Pt2GeSi (Pmc21, no. 26), V_Ge^0 (site 1 of 2), 32-atom cell, from the pure elements; HSE06 (remark: doubtful: it includes the strain energy of another functional's geometry); ΔEf 1.11 eV